Simulation summary

## amorphous SiO2 with 4.1 OH per nm², surface O atom (bonded to Si, and to Si of the adsorbate; 0.2 Å below the adsorbate-free surface's top heavy atom) beside reacted SiF2 (inserted into a surface Si-O bond), coverage 0.69 per nm²
PBEsol ΔSCF on r²SCAN+rVV10 geometries results
remark: its lab check passed, but had no case like this; one small patch, and a learned potential made the glass; the surface is metastable, as it has a lower form; other products may be lower
O 1s binding energy (referenced to the vacuum level of the adsorbate-free surface, calibrated to one measured line): 538.12 eV
O 1s binding energy shift relative to the substrate peak: -0.05 eV

## pristine surface of amorphous InGaZnO$_{4}$, Cl atom (in ClH2Si; bonded to Si, and to Zn of the surface) of reacted SiH2Cl2 (split into ClH2Si (on O and Zn) and Cl (on Ga)), at a coverage of 0.86/nm²
HSE06 ΔSCF on r²SCAN+rVV10 geometries results
remark: its lab check passed, but had no case like this; one small patch, and a learned potential made the glass; other products may be lower
Cl 2p3/2 binding energy (referenced to the vacuum level of the adsorbate-free surface, calibrated to one measured line): 206.20 eV

## single Mn adatom on the Ru(0001) surface
transition-state theory on PBEsol with r²SCAN+rVV10's prefactor results
remark: the same calculation in r2SCAN+rVV10 missed its lab check on barriers
hopping rate per path in the easiest direction at 25 °C: 7.3e+08 s⁻¹
hopping rate per path in the easiest direction at 100 °C: 3.7e+09 s⁻¹
hopping rate per path in the easiest direction at 250 °C: 2.3e+10 s⁻¹
hopping rate per path in the easiest direction at 400 °C: 6.3e+10 s⁻¹